Simulation summary

compound; symmetry; system; method; computed energy gap [eV]; observed
zircon-type HfSiO₄; -; +2% biaxial strain in the (100) plane; PBEsol; 5.23; unstrained HfSiO4 (amorphous): band gap 6.0 eV
Rb2LiTeH; P4/mmm; -; SCAN; 1.04; -
SnCSi₃; #8; -; TM; 0.00; -
La₃FeBi; #160; -; vdW-DF3-opt1; 0.00; -
alpha-Ge₃N₄; -; +2.4% biaxial strain in the (11-20) plane; HSEsol; 3.48; -
ZrO2; P42/nmc; +1.5% shear strain between [100] and [001]; DD-RSH-CAM+SOC; 6.80; unstrained ZrO2 (tetragonal, P42/nmc): band gap 5.8 eV
Mg₂Al₂S₂Se₃; #164; -4.5% uniaxial strain along [1-100], other dimensions held; HSE06+D3; 1.93; -
Na₂InGaSe₄; #82; at 0.5 GPa; HSE06; 2.62; -
tetragonal rutile SnO₂; -; +2.4% uniaxial strain along [100]; r2SCAN; 1.73; unstrained SnO2 (P42/mnm): band gap 3.6 eV (bulk)
YAgSe₂; #10; on the lattice of YAgS2; HSE06; 1.59; -
RbAlS₂; #15; -; r²SCAN-L; 3.77; -
YAgO2; P2/m; -; DD-RSH-CAM+SOC; 3.72; -